DFT results

Calculations on Ti4WO11 (P21/m) with r2SCAN+rVV10 yield a calculated band gap of 1.8 eV.